[HSE] MgWC2 (space group I-42d): net spin moment = 0.00 μB per atom
[r²SCAN] RuSi2 (space group P4/mmm, No. 123): net spin moment = 0.00 μB per atom
[r²SCANh] BiLaSrTe (space group P4/mmm, No. 123): net spin moment = 0.00 μB per atom
[r²SCAN] B8Ti3Zr (space group P6/mmm, No. 191): net spin moment = 0.00 μB per atom
[r²SCAN+rVV10] B2F11MgSb (space group R3, No. 146): net spin moment = 0.00 μB per atom
[r²SCAN] N3Ta2TiW2 (space group I4/mmm, No. 139): net spin moment = 0.00 μB per atom
[r²SCAN+rVV10] HgNbS2 (space group Pmc21, No. 26): net spin moment = 0.00 μB per atom
[HSE] AgBa2P (space group Fm-3m, No. 225): net spin moment = 0.00 μB per atom
[r²SCAN+rVV10] (NO)(PF6) (space group R3): net spin moment = 0.00 μB per atom
[r²SCAN+rVV10] InAl2BiSb2 (space group I-4m2): net spin moment = 0.00 μB per atom
[r²SCAN] Hf2TiN2 (space group C2/m): net spin moment = 0.00 μB per atom
[r²SCAN] Cu4Zn3Al (space group R-3m): net spin moment = 0.00 μB per atom